compound; symmetry; case; method; remark; calculated band gap [eV]
HfTiMo2N4; C2/m; (010) surface, 7.2 Å film; HISS; -; 0.00
PbCd2SeTe2; Cm; (010) surface, 4.5 Å film; HSE12s; -; 2.51
ordered LuTa0.5Nb0.5O4; P2, No. 3; -; LDA; -; 3.51
ordered Na0.8Li0.2I; Immm, No. 71; (100) face, 4.4 Å thin film; HSE06; -; 4.53
ScAlO3 (scandium aluminate); -; (010) film, around 8 Å in thickness, indices relative to the ordered structure's axes, outermost Sc exchanged for Y; HISS+SOC; -; 5.14
Hf2V3Mo2; C2/m, No. 12; -; HSE06; -; 0.00
ordered Hf0.5Ti0.5Te2; P2/m, No. 10; sheet, number of layers: 3; TASK; -; 0.00
CsSnSbBr6; P312, No. 149; -; PBEsol; -; 2.39
MoNi2Si3; R3m; (11-20) surface, 5.6 Å film; HSE06; -; 0.00
CaTaIr; P4/nmm; (101) surface, 11.2 Å film; PBEsol; -; 0.00
Ta2CN; P-6m2, No. 187; -; HSE06; -; 0.00
SrMgSn; Pnma, No. 62; (100) face, 8.1 Å thin film; r²SCAN; doubtful: the gap is so narrow that the bands may be crossed or inverted; 0.04
ordered Mg0.5Cd0.25Zn0.25S; Cm, No. 8; (010) face, 6.0 Å thin film; HSE06; -; 3.80
Ti3Nb2; I4/mmm, No. 139; (001) face, 14.5 Å thin film; rev-vdW-DF2; -; 0.00
Y2PtIn; -; (110) film, around 10 Å in thickness, indices relative to the ordered structure's axes, outermost In exchanged for Cd; HSE06; -; 0.00
IrPt8; I4/mmm, No. 139; -; vdW-DF2; -; 0.00
Ti2WRh; -; (110) film, ~9 Å thick, outermost Ti replaced by Hf; HSE06; -; 0.00
ordered ZnS0.25Se0.75; Cm, No. 8; -; HSE06; -; 2.46
Ru4FeGa5; P4/mmm, No. 123; (110) face, 6.3 Å thin film; HSE06; -; 0.00
Sn2BiSbSe5; Cm, No. 8; (010) face, 8.8 Å thin film; r²SCAN; -; 0.43
Y2ZrP3; I4/mmm; (100) surface, 7.7 Å film; vdW-DF3-opt1; -; 0.00
MnC2O6; R-3; sheet, 2 layers; HSE06; -; 3.33
Hf4RhCu; P4/mmm, No. 123; (101) face, 12.2 Å thin film; HSE06; -; 0.00
FeRuGa; Pm, No. 6; -; HSE06; -; 0.00